With DFT (r2SCAN), we obtain for Rb5LiSOTe [No. 99] a crystal density of 2.868 g/cm³, an average distance from each atom to its closest neighbor of 2.702 Å, a lattice parameter a of 5.841 Å, a cell parameter along the c axis of 10.35 Å and an average distance from the Li site to the atoms in its nearest-neighbour shell of 1.732 Å. With DFT (PBEsol), we obtain for Fr4ZnP2 [No. 166] an elastic tensor component C33 of 32.34 GPa, an elastic tensor component C44 of 5.12 GPa, a Voigt-Reuss-Hill Poisson ratio ν_VRH of 0.295, a polycrystalline longitudinal sound velocity of 2.053 km/s, a transverse sound velocity v_t of the polycrystalline aggregate of 1.108 km/s and a Debye temperature from elastic constants of 105.3 K. With HSE06+D3(BJ), we obtain for Ta3Te2 [I4/mmm] a calculated energy gap of 0.00 eV. With r²SCAN+D3(BJ), we obtain for SnSi5C6 [No. 115] (remark: doubtful) an electron band mass of 0.29 m₀. With PET-MAD-S 1.6 (machine-learned potential), we obtain for ordered CuS0.5Te0.5 [No. 160] an elastic tensor component C44 of 15.06 GPa, a Voigt-Reuss-Hill Poisson ratio ν_VRH of 0.403, a polycrystalline longitudinal sound velocity of 4.041 km/s, a transverse sound velocity v_t of the polycrystalline aggregate of 1.629 km/s and a Debye temperature from elastic constants of 200.1 K. With PET-OMAD-S (machine-learned potential), we obtain for Ga2SbSe4 [No. 87] a lowest zone-centre optic mode frequency (negative when imaginary) of -78.12 cm-1. With DFT (PBEsol), we obtain for ordered Sc0.625In0.375N [No. 47] a V/N of 11.7 A^3/atom. With PBEsol+DMFT, we obtain for MoSi4C5 [No. 156] a maximum PM-phase persistent d-shell moment of 0.145 μ_B, a largest instantaneous d-electron local moment of 1.753 μ_B and a quasiparticle mass enhancement factor m*/m_b of 1.127. With MACE-MPA-0 (machine-learned potential), we obtain for Sc2Pd4ZnGa [No. 123] an elastic tensor component C11 of 175.0 GPa, an elastic tensor component C12 of 60.89 GPa, an elastic tensor component C13 of 111.9 GPa, an elastic tensor component C33 of 121.2 GPa and an elastic tensor component C44 of 52.45 GPa. With SCAN+rVV10, we obtain for Ba2Y2O5 [No. 46] (remark: doubtful: it includes the strain energy of another functional's geometry) a formation energy of -3.48 eV per atom. With hybrid DFT (HSE06), we obtain for TiNbC [No. 8] a formation energy of -0.71 eV per atom. With hybrid DFT (HSE06), we obtain for LuAu2GaS4 [No. 82] a calculated minimum direct band gap of 1.786 eV.